First-principles data

r2SCAN gives HfCu6Zn6 (Immm) a Hf 5d orbital occupancy per atom of 3.6, a hafnium 5d band centre (filled states only, Fermi level at zero) of -2.21 eV, a Cu 3d orbital occupancy per atom of 9.8, a copper 3d band centre (filled states only, Fermi level at zero) of -3.33 eV, a Zn 3d orbital occupancy per atom of 10 and a zinc 3d band centre (filled states only, Fermi level at zero) of -7.54 eV. r2SCAN predicts that cubic Ru<sub>6</sub>Sr<sub>4</sub>O<sub>18</sub>F (I23) has a volume per atom of 13.1 Å³/atom. r2SCAN predicts that tetragonal Ir<sub>2</sub>Rh<sub>5</sub>Cr (I4/mmm) has an enthalpy of formation of -0.08 eV atom⁻¹. r2SCAN predicts that trigonal InHf<sub>3</sub>CN (P-3m1) has an intraband plasma frequency of 2.94 eV, a Fermi velocity v<sub>F</sub> (rms) of 4.24 ×10⁵ m/s, a product of resistivity and mean free path of 25.7 ×10⁻¹⁶ Ω m², a minimum plasma frequency of 1.36 eV, a maximum plasma energy ħω_p of 3.47 eV and a resistivity scaling figure of merit ρλ for the best axis of 18.7 ×10⁻¹⁶ Ω m². r2SCAN predicts that hexagonal La<sub>3</sub>WO<sub>9</sub>B (P6<sub>3</sub>) has an electron effective mass in the ab plane of 7.7 m₀ and a m<sub>e</sub>* along c of 3.0 m₀. r2SCAN + spin-orbit coupling predicts that cubic Ga<sub>8</sub>PtO<sub>8</sub> (Fm-3m) has a valence-band split-off energy of 0.46 eV, a SOC-induced valence-band spin splitting of 0.00 meV, a spin-splitting parameter α of the valence band of 0.00 eV Å, a spin splitting Δ<sub>CB</sub> of 0.00 meV and a CB spin-splitting coefficient α of 0.00 eV Å. r2SCAN gives trigonal TiHf<sub>2</sub>Ba<sub>3</sub>O<sub>9</sub> (P-3m1) an average Ba Bader charge of 1.57 e, an average Hf Bader charge of 2.67 e, an average Ti Bader charge of 2.35 e and an average O Bader charge of -1.38 e. r2SCAN predicts that hexagonal ordered NiIn<sub>0.5</sub>Al<sub>0.5</sub> (P6<sub>3</sub>/mmc) has a real part of the relative permittivity at 633 nm of 1.9 and an optical dielectric constant (imaginary part, 633 nm) of 11.